Computed values

We ran r²SCAN on Ga$_3$AlAs$_2$Bi$_2$ (space group Pmm2, #25) and found that its density is 6.139 g/cm³, its mean distance to the nearest neighbour is 2.562 Å, its lattice constant a is 4.246 Å, its lattice constant b is 4.249 Å, its lattice constant c is 12.05 Å and its mean distance from the Bi site to its 4 nearest neighbours is 2.693 Å. We ran HISS on V$_2$MoAl (space group Immm, #71) (remark: doubtful: it relaxed to a cell whose proportions differ from the given one's by over 8%) and found that its density of states within about 0.4 eV of the Fermi level is 0.596 states/eV per atom. When Ta$_2$Mo (space group P-3m1, #164) is calculated with HSE, the calculated band gap is 0.00 eV. We ran HSE on Na$_2$HgSiS$_4$ (space group I-42m, #121) (-4.5% uniaxial strain along [110], other dimensions held) and found that its calculated band gap is 2.39 eV. We ran SevenNet-l3i5 (machine-learned potential) on MnAu$_4$ (space group C2/m, #12) (remark: not the ground state) and found that its highest zone-centre vibration of the computed cell is 151.4 cm⁻¹. We ran r2SCAN+rVV10 on PdCo$_2$Sn$_4$ (space group R-3m, #166) and found that its density of states within about 0.2 eV of the Fermi level is 0.557 states/eV per atom. We ran r²SCAN on LaGe5 (space group Immm) (+0.75% biaxial strain in the (100) plane) and found that its lowest optical phonon at the zone centre (negative if imaginary) is 72.91 cm⁻¹. When Nb$_2$SnS$_2$Se$_4$ (space group P3m1, #156) is calculated with rev-vdW-DF2, the volume is 22.6 Å³/atom. When Be3MgSeTe3 (space group R3m) is calculated with HSE, the calculated band gap is 2.22 eV. When Y5Co4Cu (space group P4/mmm) (on the lattice of Sc5Co4Cu) is calculated with HSE, the calculated band gap is 0.00 eV. When BeZnS2 (space group Pmn21) is calculated with GLLB-SC, the mean electron effective mass is 0.41 m_e. We ran MS0 on Ba$_2$CoZnN (space group P4/mmm, #123) and found that its density of states within about 0.2 eV of the Fermi level is 0.514 states/eV per atom. We ran r²SCAN on Cs$_2$TlInTe$_2$ (space group Pm, #6) (1 + 1 superlattice) and found that its mean electronic relative permittivity is 6.277 and its long-wavelength refractive index (mean over directions) is 2.506. When WAl (space group Pmma, #51) (on the lattice of WIr) is calculated with HSE, the density of states within about 0.2 eV of the Fermi level is 0.432 states/eV per atom and the mean Fermi velocity is 6.190 10⁵ m/s. When SnSi$_3$ (space group Cm, #8) (on the lattice of GeSi3) is calculated with GGA-PBEsol (remark: without LO-TO splitting), the highest zone-center phonon frequency is 560 cm-1. We ran r²SCAN on NiVF$_6$ (space group R-3, #148) (on the lattice of NiWF6) and found that its mean distance to the nearest neighbour is 1.875 Å and its mean distance from the V site to its 6 nearest neighbours is 1.857 Å. We ran GW (G0W0@r2SCAN) on LiVPtZn (space group F-43m, #216) and found that its calculated band gap is 0.58 eV. We ran GGA-PBEsol on MgZnCdSnSe$_4$ (space group I-4, #82) and found that its formation energy is -0.59 eV/atom. We ran EAM (force field) on Au$_3$Ag$_2$ (space group C2/m, #12) (+1.2% biaxial strain in the (001) plane) (remark: without LO-TO splitting) and found that its highest zone-center phonon frequency is 154 cm-1. We ran GGA-PBEsol on Rb$_2$IBrF$_2$ (space group Cmcm, #63) and found that its formation energy is -1.89 eV/atom. When Pt4NbV3 (space group I4/mmm) is calculated with HSEsol, the lowest optical phonon at the zone centre (negative if imaginary) is 82.89 cm⁻¹. When Sr$_3$PbSe$_4$ (space group Pmmm, #47) is calculated with r²SCAN, the density is 5.335 g/cm³, the mean distance to the nearest neighbour is 3.122 Å, the lattice constant a is 4.423 Å, the lattice constant b is 6.246 Å, the lattice constant c is 8.854 Å and the mean distance from the Sr site to its 6 nearest neighbours is 3.127 Å. We ran GGA-PBEsol on A15 Mo$_3$Sn (+1.6% biaxial strain in the (110) plane, other dimensions held) and found that its lowest optical phonon at the zone centre (negative if imaginary) is 95.52 cm⁻¹. When YSH (space group P-6m2) (+1.6% biaxial strain in the (11-20) plane, other dimensions held) is calculated with DD-r2SCANH, the calculated band gap is 2.95 eV.